Crystal  Symmetry  Case  Functional  Result
CaCu5  P6/mmm  +1% biaxial strain in the (11-20) plane, other dimensions held  PBEsol  D(E) averaged from about 0.2 eV below to about 0.2 eV above EF 0.431 states/eV per atom; strain energy 0.980 meV atom⁻¹
Ti4CN  I-4m2  +0.5% (001) biaxial strain  PBEsol  D(E) averaged from about 0.2 eV below to about 0.2 eV above EF 0.533 states/eV per atom; strain energy 0.885 meV atom⁻¹; mean in-plane stress σ∥ (positive = tensile) 2.267 GPa
YbSi  Cmcm  uniaxially strained by +0.8% along [100]  PBEsol  D(E) averaged from about 0.2 eV below to about 0.2 eV above EF 0.404 states/eV per atom; mean Fermi speed 3.701 10⁵ m/s; strain energy 0.375 meV atom⁻¹; tension-positive uniaxial stress 0.690 GPa
Co2AgCu2  C2/m  uniaxially strained by +2% along [001]  PBEsol  D(E) averaged from about 0.2 eV below to about 0.2 eV above EF 0.927 states/eV per atom; DOS spin polarization near EF -66.19 %; maximum local spin moment 1.628 μ_B; strain energy 0.680 meV atom⁻¹; tension-positive uniaxial stress 0.945 GPa